Simulation summary

Ba2RhVO6 in Fm-3m was studied in HSE06 (remark: doubtful), where its electron effective mass equals 0.33 m₀. Within PBEsol, orthorhombic Ca3TaN3 in Cmcm is found to have an electron effective mass of 0.69 m₀.